{"formula": "SnMoO5", "sg": "Pmn21", "xc": "SCAN", "mh* (harmonic average over directions) [m_0]": 2.989}
{"formula": "CO2", "sg": "C2/c, no. 15", "xc": "GGA-PBEsol", "mh* (harmonic average over directions) [m_0]": 1.869}
{"formula": "SnSiS4", "sg": "C2", "xc": "RPBE", "remark": "doubtful", "mh* (harmonic average over directions) [m_0]": 1.550}
{"formula": "Na2FeO3", "sg": "Cmc21, no. 36", "case": "+1% biaxial strain in the (001) plane", "xc": "revTPSS", "mh* (harmonic average over directions) [m_0]": 1.873, "max. atomic spin moment ms [μB]": 2.748}